DFT results

* α-Al2O3 [R-3c], C on O's site next to N on O's site, charge -1: r²SCAN O Bader charge averaged over 2 atoms located 2.6 Å from the center of the defect -1.68 e, atoms-in-molecules (AIM) charge of one aluminum atom 2.6 Å from the defect's center 2.48 e, atoms-in-molecules (AIM) charge of one oxygen atom 3.0 Å from the defect's center -1.69 e, atoms-in-molecules (AIM) charge of one aluminum atom 3.4 Å from the defect's center 2.50 e, O Bader charge averaged over 2 atoms located 3.5 Å from the center of the defect -1.68 e, atoms-in-molecules (AIM) charge of one aluminum atom 4.2 Å from the defect's center 2.50 e
* monoclinic ZrO2 [P21/c], Ge on Zr's site next to a vacancy of O, charge -2, on the O site with 3 Zr at 2.05 to 2.16 Å, atom: O with 1 Ge at 1.96 Å and 2 Zr at 2.02 to 2.14 Å, 2.0 Å from the defect: r²SCAN (remark: the vacancy's electrons may be shared out unevenly) QTAIM atomic charge of O in the ground state -1.30 e, Δq_Bader(O) relative to the pristine bulk 0.00 e
* monoclinic HfZrO4 [Pc], carbon on the oxygen site, ferroelectric orthorhombic phase with alternating (001) planes of Hf and Zr, q = +2, at the O site neighboring 2 Hf at 2.12–2.24 Å and 2 Zr at 2.15–2.26 Å: r²SCAN atoms-in-molecules (AIM) charge of one oxygen atom 3.8 Å from the defect's center -1.31 e, atoms-in-molecules (AIM) charge of one oxygen atom 4.9 Å from the defect's center -1.30 e, atoms-in-molecules (AIM) charge of one zirconium atom 5.1 Å from the defect's center 2.69 e
* monoclinic HfO2 [P21/c], fluorine-hydrogen pair (F_i–H_i), charge state 0: r²SCAN q_Bader(O) for one atom 2.9 Å from the defect center (higher of 2 distinct values at this distance) -1.28 e, O Bader charge averaged over 2 atoms located 3.1 Å from the center of the defect -1.29 e, atoms-in-molecules (AIM) charge of one oxygen atom 3.4 Å from the defect's center -1.34 e, atoms-in-molecules (AIM) charge of one oxygen atom 3.5 Å from the defect's center -1.37 e, atoms-in-molecules (AIM) charge of one hafnium atom 3.7 Å from the defect's center 2.67 e, atoms-in-molecules (AIM) charge of one hafnium atom 4.0 Å from the defect's center 2.64 e
* (101) face of alpha-cristobalite SiO2 carrying 4.9 hydroxyls per square nanometre as single silanols, surface O atom (bonded to H and Si, and to Hf of the adsorbate; 0.1 Å above the adsorbate-free surface's top heavy atom) beside the adsorbed product of the step Ge-O-H* + Hf(NMe2)4 → Ge-O-Hf(NMe2)3* + HNMe2 (earlier: GeCl4 binds at O-H and loses Cl as HCl, then H2O replaces the grafted group's Cl with OH, releasing HCl (three times)), coverage = 0.61/nm2: r²SCAN on r²SCAN+rVV10 geometries (remark: the product may have lower forms) Q_Bader of O (ground state) -1.49 e, Q_Bader of O (final state, incl. core-hole charge) -0.91 e
* amorphous HfO2 and amorphous SiO2 between TiN(001) electrodes with 1.7 more O per nm², O atom (bonded to 3 Hf at 2.07 to 2.19 Å; 4.3 Å into the amorphous HfO2 from the electrode's outer plane) in a stack: r²SCAN (remark: one small model of the interface) topological (Bader) charge of O in the ground state -1.34 e, electron gain Δn at the core-hole site (bands within ~1 eV of EF) 0.00
* zircon-type HfSiO4, lanthanum on the hafnium site, charge state -1: r²SCAN O Bader charge averaged over 4 atoms located 2.3 Å from the center of the defect -1.49 e, O Bader charge averaged over 4 atoms located 2.5 Å from the center of the defect -1.50 e, Si Bader charge averaged over 2 atoms located 3.1 Å from the center of the defect 3.19 e, Hf Bader charge averaged over 4 atoms located 3.6 Å from the center of the defect 2.73 e, atoms-in-molecules (AIM) charge of one silicon atom 3.7 Å from the defect's center 3.19 e
* anatase TiO2 [I41/amd], vanadium (V, which isn't a vacancy) on Ti's site, charge +1: r²SCAN O Bader charge averaged over 2 atoms located 1.8 Å from the center of the defect -1.08 e, O Bader charge averaged over 4 atoms located 1.9 Å from the center of the defect -1.11 e, atoms-in-molecules (AIM) charge of one titanium atom 3.0 Å from the defect's center 2.33 e, Ti Bader charge averaged over 3 atoms located 3.1 Å from the center of the defect 2.33 e, Ti Bader charge averaged over 3 atoms located 3.8 Å from the center of the defect 2.33 e, O Bader charge averaged over 2 atoms located 3.8 Å from the center of the defect -1.16 e
* Ni3Al [Pm-3m], interstitial O, most stable site, O next to 4 Ni and 2 Al: r²SCAN (remark: run without spin, though r2SCAN would give the crystal moments) q_Bader(O) -1.39 e, oxygen atomic volume V from Bader partitioning 8.5 Å^3
* amorphous HfO2 between TaN(001) electrodes, O atom (bonded to 5 Hf at 2.24 to 2.70 Å; 4.3 Å into the amorphous HfO2 from the electrode's outer plane) in a stack: r²SCAN (remark: one small model of the interface) topological (Bader) charge of O in the ground state -1.42 e, electron gain Δn at the core-hole site (bands within ~1 eV of EF) 0.00
* hydroxylated wurtzite ZnO(0001), with 5.6 bridging OH per nm², surface O atom (bonded to 2 Zn, and to Al of the adsorbate; 0.2 Å above the adsorbate-free surface's top heavy atom) beside the adsorbed product of the step O-H* + AlCl3 → O-AlCl2* + HCl, coverage 0.92 per nm²: r²SCAN on r²SCAN+rVV10 geometries (remark: the slab has an unscreened polarization field; the product may have lower forms) Q_Bader of O (ground state) -1.46 e, Q_Bader of O (final state, incl. core-hole charge) -0.86 e
* clean Ge(100)-p(2×2) with buckled dimers, O atom (bonded to C, and to Ge of the surface) of intact adsorbed acetic acid, coverage = 0.78/nm2: r²SCAN on r²SCAN+rVV10 geometries (remark: less sure, as electrons probably drifted into a level that the hole pulls down) Q_Bader of O (final state, incl. core-hole charge) -0.73 e, Bader electrons gained by the adsorbate upon core-hole creation (overestimates the charge transfer) 0.25
* β-Ga2O3, beryllium on the gallium site, -1 charge state, on the gallium site with 4 oxygen neighbors between 1.84 and 1.87 Å: r²SCAN O Bader charge averaged over 2 atoms located 1.6 Å from the center of the defect -1.40 e, atoms-in-molecules (AIM) charge of one oxygen atom 1.7 Å from the defect's center -1.42 e, atoms-in-molecules (AIM) charge of one oxygen atom 1.8 Å from the defect's center -1.39 e, Ga Bader charge averaged over 2 atoms located 2.9 Å from the center of the defect 1.90 e, Ga Bader charge averaged over 4 atoms located 3.2 Å from the center of the defect 1.98 e, atoms-in-molecules (AIM) charge of one gallium atom 3.3 Å from the defect's center 1.99 e
* clean (100) surface of TiN, O atom (bonded to C, and to Ti of the surface; O-C 1.24 Å, O-surface Ti 2.10 Å) of intact adsorbed W(CO)6, coverage = 0.86/nm2: r²SCAN on r²SCAN+rVV10 geometries Q_Bader of O (ground state) -1.23 e, Q_Bader of O (final state, incl. core-hole charge) -0.79 e, Bader electrons gained by the adsorbate upon core-hole creation (overestimates the charge transfer) 0.86
* amorphous SiO2 between TiN(001) electrodes with 1.7 more O per nm², O atom (bonded to 2 Si at 1.62 to 1.64 Å with an angle of 142°; 3.5 Å into the amorphous SiO2 from the electrode's outer plane) in a stack: r²SCAN (remark: one small model of the interface) topological (Bader) charge of O in the ground state -1.68 e, electron gain Δn at the core-hole site (bands within ~1 eV of EF) 0.00
* orthorhombic Hf0.5Zr0.5O2 capacitor with W(001) electrodes, O atom (bonded to 1 Hf at 2.10 Å and 2 Zr at 2.12 to 2.17 Å; 3.9 Å into the orthorhombic Hf0.5Zr0.5O2 from the electrode's outer plane that the polarization points away from) in a stack: r²SCAN (remark: one small model of the interface) topological (Bader) charge of O in the ground state -1.34 e, electron gain Δn at the core-hole site (bands within ~1 eV of EF) 0.00
* bixbyite In2O3 [Ia-3], C on O's site, charge +2: r²SCAN atoms-in-molecules (AIM) charge of one oxygen atom 2.8 Å from the defect's center -1.26 e, atoms-in-molecules (AIM) charge of one oxygen atom 3.0 Å from the defect's center -1.28 e, atoms-in-molecules (AIM) charge of one oxygen atom 3.1 Å from the defect's center -1.26 e, atoms-in-molecules (AIM) charge of one oxygen atom 3.2 Å from the defect's center -1.27 e, atoms-in-molecules (AIM) charge of one indium atom 3.2 Å from the defect's center 1.54 e, atoms-in-molecules (AIM) charge of one oxygen atom 3.3 Å from the defect's center -1.26 e
* rutile SnO2, antimony on the tin site, charge state +1: r²SCAN O Bader charge averaged over 6 atoms located 2.0 Å from the center of the defect -1.27 e, Sn Bader charge averaged over 2 atoms located 3.2 Å from the center of the defect 2.58 e, O Bader charge averaged over 4 atoms located 3.6 Å from the center of the defect -1.28 e, Sn Bader charge averaged over 3 atoms located 3.7 Å from the center of the defect 2.58 e
* clean (10-10) surface of GaN, O atom (in C5H7O2; bonded to C, and to Ga of the surface; one of 2 alike) of reacted acetylacetone (enol) (split into C5H7O2 (on Ga) and H (on N)), coverage = 1.01/nm2: r²SCAN on r²SCAN+rVV10 geometries (remark: other products may be lower) Q_Bader of O (ground state) -1.26 e, Q_Bader of O (final state, incl. core-hole charge) -0.75 e, Bader electrons gained by the adsorbate upon core-hole creation (overestimates the charge transfer) 0.22, initial-state O 1s CLS range over like atoms (max − min) 0.13 eV
* InGaZnO4 [P2/m], interstitial O, Ga and Zn ordered in rows, charge -2, atom: O with 1 Ga at 1.87 Å, 3 Zn at 1.97 to 2.19 Å and 1 O at 2.42 Å, part of the defect: r²SCAN QTAIM atomic charge of O in the ground state -1.28 e
* Si(100)-(2×1):H,OH with one of each on every dimer and all OH along the same edge of the row, surface O atom (bonded to H and Si, and to Ta of the adsorbate; donating an H bond to O; 0.1 Å below the adsorbate-free surface's top heavy atom) beside intact adsorbed TaCl5, coverage = 0.85/nm2: r²SCAN on r²SCAN+rVV10 geometries Q_Bader of O (ground state) -1.47 e, Q_Bader of O (final state, incl. core-hole charge) -1.12 e
* bare Mo(110) surface, O atom (in ClMoO2; bonded to Mo, and to 3 Mo of the surface; one of 2 alike) of reacted MoO2Cl2 (split into ClMo (on Mo), 2 × O (on Mo) and Cl (on Mo)), coverage = 0.89/nm2: r²SCAN on r²SCAN+rVV10 geometries (remark: other products may be lower) Q_Bader of O (ground state) -1.13 e, Q_Bader of O (final state, incl. core-hole charge) -0.78 e, Bader electrons gained by the adsorbate upon core-hole creation (overestimates the charge transfer) 0.75, initial-state O 1s CLS range over like atoms (max − min) 0.11 eV